Computed values

Formula & System & Functional & Remark & Result \\
\hline
free-standing (211) slab of antipolar orthorhombic (Pbca) Hf$_{0.5}$Zr$_{0.5}$O$_2$ with 5 cation layers & indexed on a 10.0 × 5.2 × 5.1 Å cell, Hf and Zr in alternate planes, with 4 H2O taken up on each face per 90 Å² cell & r2SCAN+rVV10 & not checked against measurements; sensitive to the arrangement of H; the k-mesh can miss a band edge & electron affinity (from the bulk band edge, face with the higher vacuum level) 2.32 eV; electron affinity (from the bulk band edge, face with the lower vacuum level) 1.95 eV \\
freestanding ZrO$_2$ membrane with (100) faces and 6 cation layers, derived from the centrosymmetric Pbcn polymorph & indexed on a 5.0 × 5.6 × 5.2 Å cell, bare & one-shot HSE06 on r2SCAN+rVV10 orbitals and geometries & not checked against measurements; the Pbcn crystal isn't quite a minimum; it may have no barrier to the lower form; only metastable; the k-mesh can miss a band edge & electron affinity (from the bulk band edge, face with the higher vacuum level) 2.61 eV; electron affinity (from the bulk band edge, face with the lower vacuum level) 2.58 eV \\
isolated TiO$_2$(001) slab of 6 cation layers cleaved from bulk anatase (I41/amd) & 2×2 cell, with 6 H2O taken up on each face per 57 Å² cell & one-shot HSE06 on r2SCAN+rVV10 orbitals and geometries & not checked against measurements; some molecules are loosely bound and turn easily; sensitive to the arrangement of H; one-shot gaps come out too wide in this compound; the k-mesh can miss a band edge & electron affinity (from the bulk band edge, face with the higher vacuum level) 2.97 eV; electron affinity (from the bulk band edge, face with the lower vacuum level) 2.90 eV \\
polar o-phase (Pca21) HfO$_2$ (101) film with 8 layers of metal ions and vacuum on both sides & polar axis c, with 1 × (NH2⁻ added on the positive face and H⁺ added on the negative face) per 36 Å² cell & r2SCAN+rVV10 & not checked against measurements; sensitive to the arrangement of H; the k-mesh can miss a band edge & electron affinity (from the bulk band edge, polarization's positive face) 1.59 eV; electron affinity (from the bulk band edge, polarization's negative face) 1.23 eV \\
free-standing (100) film of 6 cation layers cut from body-centred tetragonal (P42/mnm) AlN & indexed on a 5.3 × 5.3 × 3.1 Å cell, bare & r2SCAN+rVV10 & not checked against measurements; the k-mesh can miss a band edge & electron affinity (from the bulk band edge, mean of both faces) 1.72 eV \\
a free-standing (11-20) film of 6 cation layers cut from α (corundum, R-3c) Al2O3 & indexed on a 4.8 × 4.8 × 13.0 Å cell, at -2% biaxial strain, bare & one-shot HSE06 on r2SCAN+rVV10 orbitals and geometries & not checked against measurements; the k-mesh can miss a band edge & electron affinity (from the bulk band edge, mean of both faces) 1.08 eV \\
free-standing β-Ga$_2$O$_3$ (100) slab (C2/m phase) with 6 cation layers & indexed on a 12.2 × 3.0 × 5.8 Å cell, at -2% biaxial strain, bare & r2SCAN+rVV10 & not checked against measurements; the k-mesh can miss a band edge & electron affinity (from the bulk band edge, mean of both faces) 4.35 eV \\
(11$\bar{2}$0)-cut slab of B4 (wurtzite, P63mc) ZnO with 10 cationic layers and vacuum on both sides & with 1 HF taken up on each face per 29 Å² cell & one-shot HSE06 on r2SCAN+rVV10 orbitals and geometries & not checked against measurements; sensitive to the arrangement of H; the k-mesh can miss a band edge & electron affinity (from the bulk band edge, mean of both faces) 5.61 eV \\